Q: What does DFT (PBE) give for orthorhombic Ga3PAs2 in #44 ([001] axis strained by -2.25%, remaining dimensions unchanged)?
A: The wavenumber of the lowest-lying optical phonon at the Brillouin zone centre (negative if imaginary) is 76.20 cm-1.